- Na2Mn3VO8 (space group R-3m): PBEsol computed VBM–CBM gap 0.00 eV